DFT results

At the r2SCAN+rVV10 level, the zirconium tantalum selenide ZrTaSe₄ (C2/m) shows a theoretical E_g of 0.0 eV. According to r²SCAN, the Sr-Ni-Cu compound Sr₂Ni₅Cu₅ (Pmmm) has a density of states at the Fermi level of 0.47 per eV per atom. At the r²SCAN level, NaAmW2O8 (I-4) shows a G of 33.8 GPa, a Young's modulus of 88.5 GPa, a Poisson ratio of 0.31, a density ρ of 7.97 g/cm³, a K of 77.3 GPa and a universal anisotropy factor A_U of 0.76. According to r2SCAN+rVV10, Bi3Te (Pmmn) has a width of the hyperbolic region of 0.00 eV and an avg. Im ε_inter for λ from 800 to 2500 nm of 29. At the r²SCAN level, the Zr-Rh compound ZrRh₂ (P6₃/mmc) shows a N_4d(E_F) of Zr in states/(eV·Zr atom) of 0.25 and a N_4d(E_F) of Rh in states/(eV·Rh atom) of 0.55. According to r2SCAN+rVV10, In₂TeSe₂ (I4₁md) has an incompressibility of 18 GPa. At the r²SCAN level, the Sc-Co-In compound Sc₃Co₂In (P4/mmm) shows a magnetic moment at the Co site of 1.42 μ_B and a magnetic moment at the In site of 0.03 μ_B. At the r²SCAN level, the Nb-Mo-Cr compound Nb₆Mo₅Cr (Immm) shows a product of resistivity and electron mean free path along the least favourable axis of 13.5 ×10⁻¹⁶ Ω m². At the r2SCAN+U+rVV10 shifted to the HSE06 gap level, CsMnFe2Br8 (Cm) shows a refractive index at 589 nm at 18° to the c axis of 2.01, a n_b(589 nm) of 2.07 and an index of refraction at 589 nm along a principal axis tilted 29° from a of 2.16. According to r²SCAN, the yttrium scandium hafnium phosphide Y₂ScHfP₄ (P2/m) has a stiffness coefficient c46 of 22.6 GPa. At the r²SCAN level, DyAl (Pbcm) shows an atomic volume of 23 A^3/atom. At the r2SCAN+rVV10 level, the rubidium sodium cerium sulfide Rb₃NaCe₃S₈ (R3̄m) shows an average net Bader charge per Rb atom of 0.82 e, an average net Bader charge per Na atom of 0.86 e, an average net Bader charge per Ce atom of 1.97 e and an average net Bader charge per S atom of -1.15 e. According to r2SCAN+rVV10, Zr₂Br₃Cl (Pmn2₁) has an electron effective mass along the a axis of 0.35 m₀, an electron mass parallel to the b-axis of 16 m₀ and an electron effective mass along c of 19 m₀. At the r2SCAN + spin-orbit coupling level, the Ti-Mn-Ru compound TiMnRu₂ (P4/mmm) shows a MCA constant of 0.80 MJ/m³, an E_MAE of 0.28 meV per magnetic atom, a magnetocrystalline anisotropy field μ₀H_A of 3.0 T, a magnetic hardness parameter κ of 1.47, a theoretical maximum energy product of 93 kJ/m³ and a spin contribution to the magnetization of 0.68 T. According to r2SCAN+U, ScCr(BO₃)₂ (R3̄) has a N_V (300 K) of 1.7e+20 cm^-3, an E(VB) − E(VB−1) in the spin channel of the valence-band maximum of 0.35 eV and a ΔE to VB top of opposite spin of 0.93 eV. At the r²SCAN level, Pb2(CO3)Br2 (P4/mbm) shows a pressure derivative of the band gap of 8.2 meV/GPa, a theoretical ∂E_g/∂(ln V) of -0.35 eV, a theoretical change in the smallest direct energy gap per unit volumetric strain of -0.35 eV and a K of 43.0 GPa. At the r²SCAN level, the copper germanide Cu₁₃Ge₂ (P1̄) shows a principal component of the electric field gradient at the germanium site of 3.94 ×10²¹ V/m², a Ge quadrupolar asymmetry parameter η_Q of 0.48, a magnitude of C_Q(Ge) of 18.7 MHz and a highest NQR transition frequency for Ge of 3.05 MHz. At the r2SCAN+rVV10 level, UOBr2 (Cm) shows a fully spin-polarised energy range at the top of the valence band of 1.46 eV and an E_CBM(opposite spin) − E_CBM of 0.72 eV. At the r²SCAN level, Y₆InP₂S₃ (C2/m) shows an atomic volume of 23 A^3/atom. At the r²SCAN level, CsCoHfS3 (P21/m) shows a DOS effective mass m_d* of the conduction band of 1.1 m₀, an effective density of states at the conduction band edge at room temperature of 2.7e+19 cm^-3, a spacing of the two lowest conduction bands in the spin channel of the CBM of 0.26 eV, a hole effective mass m_p* of 4.3 m₀, a hole density-of-states effective mass of 6.5 m₀ and a N_V (300 K) of 4.1e+20 cm^-3. According to r²SCAN, half-Heusler MgAgAs has a nearest-neighbour bond length d(Ag–As) of 2.72 angstrom and a nearest-neighbour bond length d(Mg–As) of 2.72 angstrom. At the r²SCAN level, the Y-Mg-Ag-Zn compound Y₃Mg₃Ag₂Zn (P6̄2m) shows a 450 nm reflectance of 63 %, a 550 nm reflectance of 63 %, a 633 nm reflectance of 66 % and a 650 nm reflectance of 67 %. At the r2SCAN+U+rVV10 level, the cesium tungsten chloride Cs₃WCl₇ (P4/mbm) shows a m_e* (∥ ab) of 38 m₀ and an electron effective mass along c of 1.3 m₀. At the r²SCAN level, YFe6Ge6 (Cmcm) shows an average net Bader charge per Y atom of 1.60 e, an average net Bader charge per Fe atom of 0.14 e and an average net Bader charge per Ge atom of -0.41 e.